Formula & Case & Theory & Remark & ⁹¹Zr anisotropic hyperfine coupling constant b (A∥ = a + 2b) [MHz] \\
\hline
m-ZrO2 & N_i defect, charge -2, spin 1/2, about C1 symmetry, nucleus: Zr with 7 O at 2.08 to 2.40 Å and 1 N at 2.12 Å, 2.12 Å from the atom with the most spin & DFT-HSE06 & this charge is never the stable one; the isotropic part lacks core polarization & 0.25 \\